MgAg2La (110) [Fm-3m], film thickness 7.6 Å / r2SCAN+D4 / E_vac − EF: 2.87 eV
NiSi2 [Fm-3m], (111) surface, 12.4 Å film / r2SCAN meta-GGA / E_vac − EF: 4.63 eV [observed: NiSi2 (Fm-3m): work function = 5.03 eV]
NiAs-type NiTe (10-10) [P6_3/mmc], film thickness 13.8 Å / DFT (PBE) / E_vac − EF: 4.64 eV
NiIn2 (101) [I4/mcm], film thickness 6.3 Å / DFT (PBE) / E_vac − EF: 4.21 eV
Pt2GeSi (100) [Pmn2_1], film thickness 5.5 Å / DFT (PBEsol) / E_vac − EF: 4.85 eV
SnMoS4 [Cm], freestanding sheet, 2 monolayers / DFT-LDA / E_vac − EF: 5.97 eV
LuGa3, (111)-oriented film, thickness ≈ 10 Å / PBE+D3(BJ) / E_vac − EF: 4.04 eV
VWCN [R3m], (11-20) surface, 9.1 Å film / DFT (PBE) / E_vac − EF: 4.45 eV
ZrTiN2 [R-3m], (10-10) surface, 3.6 Å film / DFT-LDA / E_vac − EF: 3.28 eV
Ru3Ga [P63/mmc], (0001) surface, 6.5 Å film / BLYP / E_vac − EF: 4.27 eV
Ti3Sn (111) [Pm-3m], film thickness 9.6 Å / revPBE / E_vac − EF: 3.84 eV
CSi4 (010) [C2/m], film thickness 7.0 Å / DFT (PBEsol) / E_vac − EF: 4.64 eV
WMo2 (001) [Fmmm], film thickness 19.9 Å / DFT (PBE) / E_vac − EF: 4.55 eV
Heusler-type Mn3Si (110), film thickness 7.9 Å / DFT (PBEsol) (remark: doubtful: the run may have ended in a false, metastable or unconverged electronic or spin state) / E_vac − EF: 4.82 eV
Hf2Zr2C3N (11-20) [R-3m], film thickness 4.9 Å / DFT-LDA / E_vac − EF: 3.33 eV
Al2Cu (010) [Cmcm], film thickness 5.8 Å / DFT (PBEsol) / E_vac − EF: 4.49 eV
ZrTiSi2 (010) [Pmc2_1], film thickness 15.5 Å / DFT (PBE) / E_vac − EF: 3.74 eV
Ti5NbN6 (100) [C2/m], film thickness 4.5 Å / DFT (PBEsol) / E_vac − EF: 3.34 eV
WMoSi4 [I41/amd], (001) surface, 15.6 Å film / DFT (PBEsol) / E_vac − EF: 4.48 eV
NbW2CrP2 (110) [P4mm], film thickness 4.5 Å / DFT (PBEsol) (remark: doubtful) / E_vac − EF: 4.62 eV
Ce2NAs, (11-20)-oriented film, thickness ≈ 8 Å, indices referred to the ordered cell, Y substituted for the outermost Ce / DFT (PBEsol) / E_vac − EF: 3.06 eV
CoNiAl2 (010) [Pmc2_1], film thickness 4.9 Å / DFT (PBEsol) / E_vac − EF: 3.79 eV
orthorhombic TiNiSi [Pnma], (001) surface, 13.9 Å film / DFT (PBEsol) / E_vac − EF: 3.98 eV
L10 NiFe (110) [P4/mmm], film thickness 3.6 Å / DFT (PBE) / E_vac − EF: 4.62 eV